Computed values

Formula  Case  Method  Remark  Result
Cl substituting for Mo at the coincidence interface of tetragonal MoSi2(110) with bcc Ta(110)  one solute atom per 1.06 nm², matched at 3:7 surface cells, rotated by 24.7°, Ta strained by 1.4% and -3.1%  RPBE  the same calculation in r2SCAN missed its lab check; an idealized interface, with no sites tried inside the Ta; a lower, rearranged form isn't counted; the conductor would break within itself first  ΔW_sep per solute atom (Rice-Wang), solute on the Ta fracture surface, negative for embrittlement -5.12 eV
P substituting for Co at the coincidence interface of Si-terminated CoSi2(111) with two sheets of graphene  one solute atom per 1.10 nm², matched at 3:7 surface cells, rotated by 10.9°, graphene strained by 0.1% and 0.1%  rev-vdW-DF2  the same calculation in r2SCAN missed its lab check; an idealized interface, with no sites tried inside the graphene  change in Griffith work of interfacial separation per solute atom (Rice-Wang, negative if embrittling), solute on the CoSi2 fracture surface 0.04 eV
Si located at the Σ5 (001) twist grain boundary of fcc Ir  one solute per 0.74 nm² of boundary area  DFT-r2SCAN  only its sign was checked against measurements  Rice-Wang ΔW_sep per solute, most favorable free-surface site on either side of the fracture (< 0 embrittling) -1.26 eV; solute-induced change in work of separation, with the solute at its most stable site on either fracture surface -0.27 J/m2
Sb substituting for Si at the coincidence interface of tetragonal MoSi2(110) with β-Si3N4(0001)  Γ = 1/0.53 atoms/nm², 3:1 interface supercell, twisted by 29.9°, Si3N4 lattice strained 3.1% and 2.8%  DFT-r2SCAN  this method missed its lab check; an idealized interface, with no sites tried inside the Si3N4; the fracture surfaces are metastable  change in Griffith work of interfacial separation per solute atom (Rice-Wang, negative if embrittling), solute on the MoSi2 fracture surface -0.88 eV; change in ideal work of separation per unit area on solute segregation, solute remaining on the MoSi2 surface -0.27 J/m2
Si at the Ru(0001)/TiN(111) coincidence interface with N-terminated TiN  Γ = 1/1.01 atoms/nm², 16:13 interface supercell, twisted by 13.9°, TiN lattice strained 0.3% and 0.3%  DFT-r2SCAN  this method missed its lab check; an idealized interface, with no sites tried inside the TiN  change in Griffith work of interfacial separation per solute atom (Rice-Wang, negative if embrittling), solute on the TiN fracture surface -0.59 eV; change in ideal work of separation per unit area on solute segregation, solute remaining on the TiN surface -0.09 J/m2
O at the Σ9 (111)/(-1-15)[1-10] asymmetric tilt grain boundary in fcc Cu  one solute atom per 1.00 nm²  DFT-r2SCAN  only its sign was checked against measurements  Rice-Wang change in work of separation per solute atom, solute left in its as-cleaved position (negative if embrittling) -1.23 eV; change in the Griffith work of interfacial separation due to the solute (solute left at the site where cleavage finds it) -0.20 J/m2
Ru at the Cu/TaN coincidence phase boundary, (111) plane of Cu against the Ta-terminated (0001) plane of WC-type TaN  Γ = 1/0.66 atoms/nm², 4:3 interface supercell, twisted by 30°, TaN lattice strained -0.6% and -0.6%  DFT-PBEsol  the same calculation in r2SCAN missed its lab check; an idealized interface, with no sites tried inside the TaN; the conductor would break within itself first  ΔW_sep per solute atom (Rice-Wang), solute on the Cu fracture surface, negative for embrittlement 1.17 eV
P on the Al sublattice at the Σ7 (321)[-111] symmetric tilt GB of CsCl-ordered NiAl  one solute per 0.92 nm² of boundary area  DFT-PBEsol  not checked against measurements  Rice-Wang change in work of separation per solute atom, solute left in its as-cleaved position (negative if embrittling) -0.09 eV
fcc Al Σ9 (221)[1-10] symmetrical tilt grain boundary with Bi impurity  one solute per 0.96 nm² of boundary area  RPBE  only its sign in r2SCAN was checked against measurements  Rice-Wang ΔW_sep per solute, most favorable free-surface site on either side of the fracture (< 0 embrittling) -1.55 eV
Zr segregated at the Σ9 (114)[1-10] symmetric tilt grain boundary in bcc Mo  one solute per 0.84 nm² of boundary area  DFT-PBEsol  only its sign in r2SCAN was checked against measurements  Rice-Wang ΔW_sep per solute, most favorable free-surface site on either side of the fracture (< 0 embrittling) 0.25 eV
C_Si substitutional defect at the (111) twin boundary in MnP-type NiSi  one solute per 1.14 nm² of boundary area  DFT-r2SCAN  not checked against measurements; the cut leaves faces that lie above the crystal's plain ones  Rice-Wang change in work of separation per solute atom, solute left in its as-cleaved position (negative if embrittling) 0.03 eV; change in the Griffith work of interfacial separation due to the solute (solute left at the site where cleavage finds it) 0.00 J/m2; FS segregation energy of the solute from a substitutional site in bulk NiSi, solute remaining at the site exposed by cleavage (negative = bound) -1.12 eV
N at the coincidence interface of Ru(0001) with N-terminated WC-type TaN(0001)  Γ = 1/1.01 atoms/nm², 16:13 interface supercell, twisted by 13.9°, TaN lattice strained 2.2% and 2.2%  RPBE  the same calculation in r2SCAN missed its lab check; an idealized interface, with no sites tried inside the TaN; the fracture surfaces are metastable  ΔW_sep per solute atom (Rice-Wang), solute on the Ru fracture surface, negative for embrittlement -2.16 eV